Crystal  Case  Method  Remark  σm at 100 eV [Å²]  σm at 300 eV [Å²]  σm at 1000 eV [Å²]  σm at 3000 eV [Å²]
free pair of neutral arsenic and platinum atoms  lowest electronic state found, classical scattering, repulsive part of the potential, vs. center-of-mass energy  scalar-relativistic ωB97M-V  not checked against measurements  4.71  3.12  1.77  0.984
free pair of neutral gallium and iodine atoms  lowest electronic state found, classical scattering, repulsive part of the potential, vs. center-of-mass energy  scalar-relativistic PBE0  not checked against measurements  4.68  2.95  1.65  0.866
free pair of neutral copper and krypton atoms  lowest electronic state found, classical scattering, repulsive part of the potential, vs. center-of-mass energy  scalar-relativistic CCSD(T)  not checked against measurements  3.77  2.37  1.35  0.694
an isolated pair of neutral N and Te atoms  lowest electronic state found, classical scattering by the repulsive part of the potential, by centre-of-mass energy  scalar-relativistic PBE0  not checked against measurements  3.10  1.78  0.856  0.379